crystal	symmetry	system	method	remark	result
SiO2/Si(001) under 1.5% biaxial compressive strain	-	Si vacancy (charge -2; 2.1 Å into the Si from the interface; nearest its centre are Si at 1.4 Å, Si at 2.1 Å and Si at 2.1 Å) in a stack	PBEsol on HSE06 geometries	atoms' shifts narrowly missed their lab check; one small model of the interface	initial-state Si 2p core-electron binding energy shift (ΔCEBE) induced by the defect on one atom lying 3.9 Å from its centre, the higher in value of 2 classes at that radius -0.66 eV; defect-induced initial-state Si 2p binding-energy shift for one atom 4.0 Å from the defect center (3rd highest value among 3 site types at that distance) -0.80 eV; initial-state contribution to the defect-induced Si 2p binding-energy shift ΔEB of an individual atom 4.0 Å from the defect center (algebraically 2nd highest of 3 distinct shifts at that distance) -0.72 eV; defect-induced initial-state Si 2p binding-energy shift for one atom 4.0 Å from the defect center (highest value among 3 site types at that distance) -0.50 eV
3C-silicon carbide	F-43m	Pb incorporated on the C sublattice (PbC), charge +3, 3 unpaired electrons, no free-carrier scattering, 1e20 defects/cm³	r²SCAN + T-matrix and Boltzmann transport	this method missed its lab check on dopants that give free carriers; the defect's scattering is probably a little low; leaves out scattering by the defect's spin or reorientation	mean phonon relaxation rate due to defect scattering at 2 THz 25 ns⁻¹; mean phonon relaxation rate due to defect scattering at 3 THz 140 ns⁻¹; mean phonon relaxation rate due to defect scattering at 4 THz 32 ns⁻¹; mean phonon relaxation rate due to defect scattering at 6 THz 44 ns⁻¹; mean phonon relaxation rate due to defect scattering at 8 THz 150 ns⁻¹; mean phonon relaxation rate due to defect scattering at 12 THz 160 ns⁻¹